DFT results

FeCo4Ga3 [P4/mmm, tetragonal], V_Fe^{0}, Fe-rich by r²SCAN (remark: ends as Co on Fe's site beside a vacancy of Co) => formation energy 1.73 eV
Ga3AlSb4(100) surface [P-43m, cubic], terminated by a half-occupied layer of Ga over 2 Sb, from the bulk band edges by HSE06 => VBM depth below vacuum 4.67 eV
AlZrSbO6(111) surface [P4_2nm, tetragonal], terminated by AlO2 over O and Zr, from the bulk band edges by HSE06 => electron affinity χ 3.91 eV
hetaerolite (ZnMn2O4), (101) surface, terminated by a half-occupied layer of Mn over Zn, from the bulk band edges by HSE06 => VBM depth below vacuum 4.97 eV